TS for the abstraction Ga(C2H5)3 + NH2 → Ga(CH3CH)(C2H5)2 + NH3 in the gas phase, doublet path / ωB97X-D3(BJ) / magnitude of the imaginary frequency: 1646 cm-1 / Ga-N distance (additional bond between the two reactants): 2.02 Å / Ga-N Mayer bond order (additional bond between the two reactants): 0.68 / total Hirshfeld charge on the first reactant's atoms: 0.10 e / net spin population on the first reactant's atoms: 0.94
the transition state of the gas-phase ligand exchange In(CH3)3 + Si(CH3)3(N(CH3)2) → In(N(CH3)2)(CH3)2 + Si(CH3)4, singlet path / ωB97X-D3(BJ) / magnitude of the imaginary frequency: 237 cm-1 / total Hirshfeld charge on the first reactant's atoms: 0.04 e
transition state for the gas-phase protolysis reaction Zr(CH3O)Cl3 + CH3OH → Zr(CH3O)2Cl2 + HCl, singlet path / ωB97X-D3(BJ) / magnitude of the imaginary frequency: 258 cm-1 / total Hirshfeld charge on the first reactant's atoms: 0.00 e
the third transition state in the aqueous cleavage of the Si-N bond of Si(NH2)3-NHSi(OH)3 (a cluster model of silicon nitride) by HF with H3O⁺, 3 further explicit waters, etchant at 1 mol/L, its parts already together, associative path; at this point: H transfer / B3LYP-D4/C-PCM / magnitude of the imaginary frequency: 864 cm-1